Simulation summary

With DFT-HSE06, we obtain for SrNiCuGa in R3m a density of states within about 0.2 eV of the Fermi level of 0.461 states/eV per atom and a mean Fermi velocity of 6.858 10⁵ m/s.